DFT results

With r2SCAN+rVV10//rev-vdW-DF2, we obtain for the reaction MoH2Cp2* → MoHCp2* + H* on Mo/N-terminated β-Mo2N(001) (remark: this method puts whole depositions too far uphill) an energy change of the surface reaction, each species adsorbed on its own of 0.29 eV.

Calculations on the reaction [CH3S]* + HfCl4 → Cl* + [CH3S]HfCl3 at a full inhibitor layer of methanethiol (bound by MeSH → CH3S* + ½ H2; 6.3 per nm²) on pristine Ru(0001) (cell footprint 1.57 nm²) with rev-vdW-DF2//r2SCAN+rVV10 (remark: not checked against measurements; the separated products may be too high) yield a reaction energy between isolated reactants and isolated products of 1.23 eV.

With rev-vdW-DF2, we obtain for CH$_3$O* → CH$_3$* + O* on Al/Sc-terminated Al$_3$Sc(111) (remark: not checked against measurements) an energy change of the surface reaction, each species adsorbed on its own of -1.33 eV.

Calculations on the reaction O-Hf(NEt2)3* → O-Hf(NEt2)(NEtCHMe)* + HNEt2 (hydrogen transfer between ligands; following O-H* + Hf(NEt2)4 → O-Hf(NEt2)3* + HNEt2; the grafted Hf is bonded to one O and one OH of the surface) on α-cristobalite SiO$_2$(101) terminated by 4.9 non-geminal single silanol groups per nm² (cell cross-section 1.63 nm² parallel to the surface) with ωB97M-V//r2SCAN+rVV10 (remark: not checked against measurements; other bonds change too) yield an E$_{rxn}$ to fully separated products of 1.98 eV, a reaction energy with products still adsorbed of 0.74 eV and an energy needed to release the adsorbed product into the gas phase of 1.24 eV.

With RPBE//rev-vdW-DF2, we obtain for the reaction Ti(CH3)2* → Ti(CH2)(CH3)* + H* on Si-terminated C54-TiSi2(111) (remark: this method puts whole depositions too far uphill) an energy change of the surface reaction, each species adsorbed on its own of 0.24 eV.

With r2SCAN+rVV10, we obtain for the reaction H* + H* → H2(g) (recombinative desorption) at two bonded surface atoms (Al-H and N-H) on otherwise adsorbate-free AlN(10$\bar{1}$0) surface (cell cross-section 1.23 nm² parallel to the surface) (remark: not checked against measurements) an E$_{rxn}$ to fully separated products of 1.71 eV, a reaction energy with products still adsorbed of 1.43 eV and an energy needed to release the adsorbed product into the gas phase of 0.28 eV.

Calculations on the reaction Si-CH3 + HF → Si-F + CH4 of one molecule with one Si-CH3 bond in porous OSG (SiCOH) network of composition Si$_{27}$C$_{18}$O$_{45}$H$_{54}$ with three Si atoms for every two methyl groups (at one 1.84 Å bond picked for a low transition state, with the attacked Si bonded to O at 1.62, O at 1.62, O at 1.63 and C at 1.84 Å, and the leaving C to H at 1.09, H at 1.09, H at 1.10 and Si at 1.84 Å at angles of 110°, 111° and 111° to the bond) with rev-vdW-DF2 on r2SCAN+rVV10 geometries (remark: the same calculation in r2SCAN+rVV10 missed its lab check on reaction energies; the glass is a bond-switching model) yield a ΔE$_{rxn}$ (vs. free molecule + empty glass, by-product removed to the gas phase, negative = favourable) of -1.48 eV.

With RPBE//rev-vdW-DF2, we obtain for the reaction MoO2Cl* → MoO2* + Cl* on Mo(110) (remark: this method puts whole depositions too far uphill) an energy change of the surface reaction, each species adsorbed on its own of -0.39 eV.

With RPBE//rev-vdW-DF2, we obtain for *SiH$_4$ → *SiH$_3$ + *H on t-WSi$_2$(112) (tetragonal phase, Si-terminated) (remark: not checked against measurements) an energy change of the surface reaction, each species adsorbed on its own of -1.18 eV.

Calculations on the reaction SiI2CH2CHCH2* → CH2CHCH2* + SiI2* on Co/Si-terminated CoSi(100) with rev-vdW-DF2 (remark: not checked against measurements; a pose with a barely broken bond is lower) yield an energy change of the surface reaction, each species adsorbed on its own of -0.34 eV.

With ωB97M-V//r2SCAN+rVV10, we obtain for the reaction [C2H3O2]* + Hf(OiPr)4 → OiPr* + [C2H3O2]Hf(OiPr)3 (Hf(OiPr)4 = tetraisopropoxohafnium) at a full inhibitor layer of acetic acid (bound by AcOH + NH2* → C2H3O2* + NH3; 4.3 per nm²), less one molecule per cell, on amorphous Si3N4 with 4.3 NH2 and 4.3 NH per nm² (1.16 nm² cell) (remark: not checked against measurements; its edge-sharing tetrahedra may be unusually reactive; one patch of a glass that a learned potential made; the slab has a lower form) a reaction energy from the separated reactants to the adsorbed products of -1.46 eV and a reaction energy between isolated reactants and isolated products of -0.45 eV.

With RPBE//rev-vdW-DF2, we obtain for the elementary step C$_2$H$_5$* + * → CH$_3$* + CH$_2$* on Al-terminated Al$_3$Ti(110) (remark: not checked against measurements) an energy change of the surface reaction, each species adsorbed on its own of 0.33 eV.

With RPBE//rev-vdW-DF2, we obtain for the reaction Ir(cyclo[CCHCHCHCH])(C2H4)2* → Ir(C2H4)2* + cyclo[CCHCHCHCH]* on Si-terminated IrSi(011) (axes b < a < c) (remark: this method puts whole depositions too far uphill) an energy change of the surface reaction, each species adsorbed on its own of -0.44 eV.

Calculations on the reaction Al(CH3CH(CH2)CH3)* → Al* + CH3CH(CH2)CH3* on Al-terminated θ-CuAl2(001) with r2SCAN+rVV10//rev-vdW-DF2 (remark: this method puts whole depositions too far uphill) yield an energy change of the surface reaction, each species adsorbed on its own of -0.03 eV.

Calculations on the reaction Si-O + H2O → Si-OH + H-O of one molecule with one Si-O bond in a-MgSiO$_3$ (on average for 3 bonds taken as representative) with rev-vdW-DF2 on r2SCAN+rVV10 geometries (remark: the same calculation in r2SCAN+rVV10 missed its lab check on reaction energies; a learned potential made the glass; the search is unsure in glasses with a metal; at some sites the attacked bond doesn't fully break) yield a ΔE$_r$ with respect to the isolated gas molecule and the empty glass host (exothermic if < 0) of 0.74 eV.

Calculations on breakdown of CH$_2$OH already adsorbed on cobalt (0001) into CH$_2$* and OH* with optB88-vdW//rev-vdW-DF2 (remark: not checked against measurements) yield an energy change of the surface reaction, each species adsorbed on its own of -0.90 eV.